{"formula": "Ti3Pt3Si2Ge", "sg": "P-6", "xc": "PBEsol+DMFT", "largest lasting moment of a d shell in the paramagnet [μB]": 0.178, "largest instantaneous moment of a d shell [μB]": 1.639, "mass enhancement of the quasiparticles": 1.172}
{"formula": "V2S5", "sg": "Pmmn", "xc": "rVV10", "hole mass (harmonic mean over directions) [m_e]": 1.024}
{"formula": "Cs4HgP2", "sg": "R-3m", "xc": "DFT-PBEsol", "lowest optical phonon at the zone centre (negative if imaginary) [cm⁻¹]": 31.69}
{"formula": "Pb2MgSe3", "sg": "Immm", "case": "+3% (001) biaxial strain", "xc": "DFT-PBEsol", "remark": "doubtful", "mean electron effective mass [electron masses]": 0.20}
{"formula": "Zr2V2C3", "sg": "R3m", "xc": "PET-OMAD-S (machine-learned potential)", "remark": "without LO-TO splitting", "highest zone-center phonon frequency [cm⁻¹]": 676}
{"formula": "Zr3Pt2NiGe3", "sg": "P3m1", "xc": "DFT (LDA)", "remark": "doubtful: it includes the strain energy of another functional's geometry", "formation energy [eV per atom]": -0.96}
{"formula": "Al8PAs4Sb3", "sg": "R3m", "case": "cell parameters taken from Ga8PAs4Sb3", "xc": "DFT-PBEsol", "mean electron effective mass [electron masses]": 0.35}
{"formula": "CuAg3", "sg": "Pm-3m", "xc": "DFT-PBEsol", "volume [Å³ per atom]": 15.5}
{"formula": "BaMgAg2V2O8", "sg": "P-3", "case": "+0.8% uniaxial strain parallel to [0001]", "xc": "DFT-r2SCAN", "calculated band gap [eV]": 3.18}
{"formula": "NaIn2Br3", "sg": "C2/m", "case": "C2 ordering, 50% unlike pairs", "xc": "DFT-PBEsol", "remark": "doubtful: it relaxed to a cell whose proportions differ from the given one's by over 8%", "formation energy [eV per atom]": -1.00}
{"formula": "NbW2Ge2Si4", "sg": "Fmm2", "case": "-2.25% uniaxial strain parallel to [010]", "xc": "HSE12+SOC", "density of states within about 0.2 eV of the Fermi level [states/eV per atom]": 0.220}
{"formula": "SrPdCuZn", "sg": "R3m", "xc": "DFT-r2SCAN", "density of states within about 0.2 eV of the Fermi level [states/eV per atom]": 0.381, "mean Fermi velocity [10⁵ m/s]": 6.906}
{"formula": "Ga2Al2BAs5", "sg": "R3m", "case": "-2.4% uniaxial strain parallel to [0001]", "xc": "DFT-r2SCAN", "volume [Å³ per atom]": 20.8}
{"formula": "SrTaAsO6", "sg": "P312", "xc": "DFT-PBEsol", "volume [Å³ per atom]": 13.5}
{"formula": "HfZr2Ru4Ge2Si2", "sg": "Immm", "xc": "r²SCAN+D3(BJ)", "calculated band gap [eV]": 0.00}
{"formula": "HfPdAu", "sg": "I4mm", "xc": "DFT-r2SCAN", "volume [Å³ per atom]": 17.5}
{"formula": "PbMgS2", "sg": "P3m1", "case": "at p = 2 GPa", "xc": "GLLB-SC", "mean electron effective mass [electron masses]": 0.58}
{"formula": "BaScAgSe3", "sg": "P21/m", "case": "-0.8% (001) biaxial strain", "xc": "TASK", "calculated band gap [eV]": 1.43}
{"formula": "Mg2Cd5S5Se2", "sg": "Cm", "xc": "PET-OMat-S (machine-learned potential)", "formation energy [eV per atom]": -0.85}
{"formula": "Ti4CoAu8Al3", "sg": "P4/mmm", "case": "at p = 8 GPa", "xc": "PBEsol+SOC", "net magnetic moment [μB per atom]": 0.26}
{"formula": "La3Si2C2", "sg": "I4/mmm", "xc": "SevenNet-l3i5 (machine-learned potential)", "volume [Å³ per atom]": 21.2}
{"formula": "Sn2HgS3", "sg": "I4/mmm", "xc": "SCAN+rVV10", "formation energy [eV per atom]": -0.31}
{"formula": "CuNCO", "sg": "Cmcm", "xc": "rVV10", "bulk modulus [GPa]": 22}
{"formula": "Co2PtPd8", "sg": "C2/m", "xc": "DFT-PBEsol", "volume [Å³ per atom]": 14.0}